Simulation summary

[DFT (PBE)] CdAl₄ (R3̄m), +1% uniaxial strain along [11-20] (remark: doubtful): density of states within about 0.2 eV of the Fermi level = 0.422 states/eV per atom
[revPBE+D3(BJ)] Bi₂Se₃ (Immm) (remark: doubtful): density of states within about 0.2 eV of the Fermi level = 0.560 states/eV per atom
[optB88-vdW] TiTaAl6 (C2/m), +1% biaxial strain in the (001) plane: density of states within about 0.2 eV of the Fermi level = 0.308 states/eV per atom
[r2SCAN meta-GGA] PbNi2O3 (Cmmm), at 4 GPa: density of states within about 0.2 eV of the Fermi level = 0.396 states/eV per atom, spin polarisation near the Fermi level = -34.92 %, largest spin moment on one atom = 0.566 μB
[DFT (PBE)] HfPbTe₂Se₂, 2D slab, on the lattice of HfSnTe2Se2 (remark: doubtful): density of states within about 0.2 eV of the Fermi level = 0.391 states/eV per atom
[DFT (PBEsol)] HfTaSe₂Te₂, 2D slab: density of states within about 0.2 eV of the Fermi level = 0.460 states/eV per atom
[LDA (VWN)] WReS₄ (P6̄m2): density of states within about 0.2 eV of the Fermi level = 0.565 states/eV per atom
[DFT (PBE)] FeCo2Ni (P4/mmm), -0.5% biaxial strain in the (100) plane: density of states within about 0.2 eV of the Fermi level = 0.890 states/eV per atom, mean Fermi velocity = 3.091 10⁵ m/s, spin polarisation near the Fermi level = -57.72 %, largest spin moment on one atom = 2.629 μB
[DFT-LDA] LaPt₂GePb (Pmm2): density of states within about 0.2 eV of the Fermi level = 0.580 states/eV per atom
[revTPSS] CsCl-type SiRu (Pm3̄m): density of states within about 0.2 eV of the Fermi level = 0.112 states/eV per atom
[DFT-LDA] Nb₃Ga (Pm3̄m), on the lattice of Nb3Si (remark: doubtful: the k-mesh, or the interpolation on it, may be too coarse): density of states within about 0.2 eV of the Fermi level = 1.072 states/eV per atom, mean Fermi velocity = 3.535 10⁵ m/s
[r2SCAN meta-GGA] SrIrO3 (Pm-3m), on the lattice of SrCoO3: density of states within about 0.2 eV of the Fermi level = 0.532 states/eV per atom